Computed values

Q: What does PBE+D4 give for the neutral nitrogen interstitial (N_i) in copper (Fm-3m) (27-atom cell)?
A: The density of states within about 0.4 eV of the Fermi energy is 0.306 states/eV per atom.

Q: What does r2SCAN give for a substitutional nickel dopant (Ni_Zn) in hexagonal close-packed zinc metal (1 in 36)?
A: The density of states within about 0.4 eV of the Fermi energy is 0.192 states/eV per atom.

Q: What does r2SCAN give for a neutral platinum-on-palladium antisite (Pt_Pd) (site 1 of 3) in PdPtGe (P1) (27-atom cell)?
A: The density of states within about 0.4 eV of the Fermi energy is 0.216 states/eV per atom.

Task: estimate the rVV10 result for As substituting for Se in PdSe2 (Pbca) (1 in 16).
Answer: density of states within about 0.4 eV of the Fermi energy 0.570 states/eV per atom